DFT results

formula & symmetry & case & method & surface formation energy [J/m2] \\
\hline
Ta4Pd & Fmmm & (010) surface, 6.7 Å film & r2SCAN & 2.45 \\